* single Zr atom adsorbed on W(110): transition-state theory on r2SCAN+rVV10 (remark: this method missed its lab check on barriers) single-path hopping rate in the most favorable direction at 25 °C 39000 s⁻¹, single-path hopping rate in the most favorable direction at 100 °C 1.4e+06 s⁻¹, single-path hopping rate in the most favorable direction at 250 °C 7.8e+07 s⁻¹, single-path hopping rate in the most favorable direction at 400 °C 7.3e+08 s⁻¹